{"compound": "BaLa2PdPt2", "space_group": "Cmcm", "method": "r²SCAN+rVV10, for its lowest face", "specific surface energy [J/m^2]": 0.37, "work function [eV]": 1.94}
{"compound": "BaCaLa6Sc4Mg4Ge8H6", "space_group": "P4mm", "method": "r²SCAN, for its lowest face", "specific surface energy [J/m^2]": 0.33, "work function [eV]": 2.04}
{"compound": "Na3Li3Cr2F12", "space_group": "Ia-3d", "method": "r²SCAN+U, for its lowest face", "specific surface energy [J/m^2]": 0.58}
{"compound": "Sc5SnB8Sb", "space_group": "P3m1", "method": "r²SCAN+rVV10, for its lowest face", "specific surface energy [J/m^2]": 0.51, "work function [eV]": 4.84}
{"compound": "M-Nb2O5", "method": "r²SCAN, for its lowest face", "specific surface energy [J/m^2]": 0.51, "surface ionization energy [eV]": 6.35}
{"compound": "CaSb2O4", "space_group": "P42/mbc", "method": "r²SCAN, for its lowest face", "specific surface energy [J/m^2]": 0.38, "surface ionization energy [eV]": 5.88}
{"compound": "Ru3Pt", "space_group": "R-3m", "method": "r²SCAN, for its lowest face", "specific surface energy [J/m^2]": 1.23, "work function [eV]": 5.33}
{"compound": "Cs2HgBe11NiHf12Te12", "space_group": "P1", "method": "r²SCAN+rVV10, for its lowest face", "specific surface energy [J/m^2]": 0.23, "work function [eV]": 1.90}
{"compound": "MgMo3F20", "space_group": "P-1", "method": "r²SCAN+U+rVV10, for its lowest face", "specific surface energy [J/m^2]": 0.11, "surface ionization energy [eV]": 9.73}
{"compound": "KLiSiB3", "space_group": "R-3m", "method": "r²SCAN+rVV10, for its lowest face", "specific surface energy [J/m^2]": 0.14, "surface ionization energy [eV]": 1.71}
{"compound": "CaY4Ge4Te", "space_group": "Pmmn", "method": "r²SCAN, for its lowest face", "specific surface energy [J/m^2]": 0.21, "work function [eV]": 3.59}
{"compound": "Si3N4", "space_group": "C2/m", "method": "r²SCAN, for its lowest face", "specific surface energy [J/m^2]": 0.96, "surface ionization energy [eV]": 5.38}
{"compound": "BaMn4FeGe2Sb", "space_group": "P4/nmm", "method": "r²SCAN, for its lowest face", "specific surface energy [J/m^2]": 0.62, "work function [eV]": 1.37}
{"compound": "NaTa7W10Sb2", "space_group": "P4/mmm", "method": "r²SCAN, for its lowest face", "specific surface energy [J/m^2]": 0.33, "work function [eV]": 1.61}
{"compound": "Al", "space_group": "Pm", "method": "r²SCAN, for its lowest face", "specific surface energy [J/m^2]": 0.31, "work function [eV]": 4.11, "lab value": "Al (phase not stated): work function = 4.2 eV (mean of literature values)"}
{"compound": "La5Cu3GaSi4BrF", "space_group": "R3m", "method": "r²SCAN+rVV10, for its lowest face", "specific surface energy [J/m^2]": 0.35, "work function [eV]": 3.11}